Simulation summary

compound  symmetry  system  functional  remark  result
ZnInGaO4 (indium gallium zinc oxide)  R3m, no. 160  arsenic substituting for zinc, ordered approximant, net defect charge +3 e  r²SCAN  -  on-site force constant of As along the softest direction 38.1 eV/Å²; on-site force constant of As along the intermediate principal axis 48.0 eV/Å²; maximum principal value of the onsite force-constant tensor Φ_ii of the arsenic atom 48.0 eV/Å²
3C-silicon carbide  -  interstitial arsenic atom, q = +1, 2 unpaired spins  r²SCAN  -  on-site force constant of As along the softest direction 20.8 eV/Å²; on-site force constant of As along the intermediate principal axis 26.3 eV/Å²; maximum principal value of the onsite force-constant tensor Φ_ii of the arsenic atom 28.0 eV/Å²
AlSb (aluminum antimonide)  -  arsenic substituting for antimony, electrically neutral  PBEsol  -  onsite force constant Φ_ii of the arsenic atom along any direction 8.7 eV/Å²
c-indium(III) oxide  -  arsenic substituting for indium, In(S6) site, q = +2  r²SCAN  -  on-site force constant of As along the softest direction 23.1 eV/Å²; on-site force constant of As along the intermediate principal axis 28.0 eV/Å²; maximum principal value of the onsite force-constant tensor Φ_ii of the arsenic atom 28.0 eV/Å²
beta-Si3N4  P63/m  As on Si's site, charge -1, As relaxed off the site, like an interstitial beside a vacancy  PBEsol  its small supercell probably lowers the symmetry  on-site force constant of As along the softest direction 16.0 eV/Å²; on-site force constant of As along the intermediate principal axis 19.2 eV/Å²; maximum principal value of the onsite force-constant tensor Φ_ii of the arsenic atom 27.4 eV/Å²
AlAs (aluminum arsenide)  -  -  r²SCAN  -  onsite force constant Φ_ii of the arsenic atom along any direction 11.1 eV/Å²